Task: estimate the transition-state theory on rev-vdW-DF2//r2SCAN+rVV10 result for the reaction Mg-O-H* + SiH3(NiPr2) → Mg-O-SiH3* + HNiPr2 (next cycle's ligand exchange; following O-H* + MgCp2 → O-Mg(C5H5)* + CpH and then O-Mg(C5H5)* + H2O → O-Mg(OH)* + CpH; the grafted Mg is bonded to two O and one OH of the surface) on α-cristobalite SiO2(101) with 4.9 single silanols per nm² (1.63 nm² cell) (remark: r2SCAN+rVV10 missed its lab check on barriers; a higher saddle may lie on the way; the reference surface relaxed to a lower form; the starting fragment isn't quite the equation's; the surface rearranged as it relaxed).
Answer: log10 of the first-order rate constant in s⁻¹ for barrier crossing from the adsorbed state at 100 °C 4.4, log10 of the first-order rate constant in s⁻¹ for barrier crossing from the adsorbed state at 200 °C 6.0, log10 of the first-order rate constant in s⁻¹ for barrier crossing from the adsorbed state at 300 °C 7.1 and log10 of the first-order rate constant in s⁻¹ for barrier crossing from the adsorbed state at 400 °C 7.8

Q: What does transition-state theory on HSE06-D3(BJ)//r2SCAN+rVV10 give for the etch step (*N)2(*NH)SiF + HF(g) + NH3(g) → (*N)(*NH)SiF2 + *NH + NH3(g) (HF breaking the Si-N back bond (to *N), with NH3 as the proton's relay) on β-Si₃N₄(0001) with a mixed termination of 6.0 NH and 6.0 F per nm² (simulation box with 1.50 nm² in-plane area) (remark: r2SCAN+rVV10 missed its lab check on barriers)?
A: The base-10 logarithm of the first-order rate constant in s⁻¹ for reaction of the adsorbed reactant at 25 °C is -10.3, the base-10 logarithm of the first-order rate constant in s⁻¹ for reaction of the adsorbed reactant at 250 °C is -0.8 and the base-10 logarithm of the first-order rate constant in s⁻¹ for reaction of the adsorbed reactant at 600 °C is 4.3.